First-principles data

Crystal; Symmetry; Theory; Calculated VBM–CBM gap [eV]
Mg2GeSiN4; Pmn21; r²SCANh; 3.91